## Hf4InGa (P4/mcc, #124), neutral In antisite on the Ga site, 24-atom supercell
r²SCAN+rVV10 results
mean density of states in a window of roughly ±0.4 eV centred on E_F: 0.910 states/eV per atom

## MgZr5In6 (P-1, #2), neutral interstitial In, 24-atom supercell
SCAN+rVV10 results
mean density of states in a window of roughly ±0.4 eV centred on E_F: 0.504 states/eV per atom

## BaPdSn3 (I4mm, #107)
r2SCAN results
mean density of states in a window of roughly ±0.4 eV centred on E_F: 0.335 states/eV per atom

## Ca2LaCu4Si4 (Immm, #71)
HSE06 results
mean density of states in a window of roughly ±0.4 eV centred on E_F: 0.347 states/eV per atom

## WP2 (tungsten diphosphide) (Cmc21, #36)
HSE12 results
mean density of states in a window of roughly ±0.4 eV centred on E_F: 0.110 states/eV per atom

## CaPd2Sn (P63/mmc, #194), neutral Ca vacancy, 32-atom supercell
PBEsol results
mean density of states in a window of roughly ±0.4 eV centred on E_F: 0.495 states/eV per atom

## NbRuNiAl (F-43m, #216), substitutional Fe on the Ru site, 1 of 8 replaced
HSE06 results
mean density of states in a window of roughly ±0.4 eV centred on E_F: 0.064 states/eV per atom
DOS spin polarization near E_F: 90.58 %
total spin moment m_s of the cell: 16 μB
maximum site-projected spin moment: 1.919 μB

## TiTaW2Co12 (Amm2, #38), neutral W vacancy (site 1 of 2), 32-atom supercell
r2SCAN results
mean density of states in a window of roughly ±0.4 eV centred on E_F: 0.675 states/eV per atom
DOS spin polarization near E_F: -74.30 %
total spin moment m_s of the cell: 18.62 μB
maximum site-projected spin moment: 1.428 μB

## Pd4CuIn (C2/m, #12), substitutional Li on the Pd site (next to 2 Cu, 3 In and 7 Pd), 1 of 24 replaced
HSE06 results
mean density of states in a window of roughly ±0.4 eV centred on E_F: 0.269 states/eV per atom

## Si3C2Ge (P-4m2, #115), neutral interstitial F atom, 48-atom supercell
HSEsol results
mean density of states in a window of roughly ±0.4 eV centred on E_F: 0.131 states/eV per atom

## WB2 (tungsten diboride) (R-3m, #166)
LDA results
mean density of states in a window of roughly ±0.4 eV centred on E_F: 0.278 states/eV per atom

## alpha-elemental tin (Fd-3m, #227), Y at a substitutional site, 1 of 32 replaced
r²SCAN+D3(BJ) results
remark: doubtful
mean density of states in a window of roughly ±0.4 eV centred on E_F: 0.208 states/eV per atom

## Ni2In3 (P-3m1), Sc substituting for Ni, 8.33% Sc
WC results
mean density of states in a window of roughly ±0.4 eV centred on E_F: 0.392 states/eV per atom

## MgRh6SiAs3 (P-6m2), neutral Mg-on-As antisite, 33-atom cell
r2SCAN results
mean density of states in a window of roughly ±0.4 eV centred on E_F: 0.424 states/eV per atom

## PbNbO3 (Pm-3m)
PBEsol results
mean density of states in a window of roughly ±0.4 eV centred on E_F: 0.389 states/eV per atom

## Ca2Ir4InGe3 (C222), Ga substituting for Ge (5-fold site), 1 in 9
HISS results
remark: doubtful: the cells may differ in a second way, such as a distortion that only some of them made, so their differences needn't come from the stated change
mean density of states in a window of roughly ±0.4 eV centred on E_F: 0.252 states/eV per atom